Simulation summary

| Crystal | Symmetry | Theory | Result |
|---|---|---|---|
| rhombohedral Cs3Pu2Cl9 | No. 167 | r2SCAN+U | abs(m_spin) on Pu (SOC) 4.49 μ_B; total spin moment M_spin with spin–orbit coupling (SOC) 9.70 μB per formula unit |
| trigonal SrHgUBr6 | No. 163 | r2SCAN+rVV10 | abs(m_spin) on U (SOC) 1.82 μ_B; total spin moment M_spin with spin–orbit coupling (SOC) 1.88 μB per formula unit |
| PaNp2S6 | Immm | r2SCAN | abs(m_spin) on Np (SOC) 3.16 μ_B; total spin moment M_spin with spin–orbit coupling (SOC) 6.71 μB per formula unit |
| U(HPO3)2 | P-3m1 | r2SCAN+rVV10 | abs(m_spin) on U (SOC) 1.57 μ_B |